First-principles data

With HSEsol, we obtain for ordered Sc0.5In0.5N (P4/mmm) (-3% uniaxial strain along [110], other dimensions held) a calculated band gap of 1.70 eV.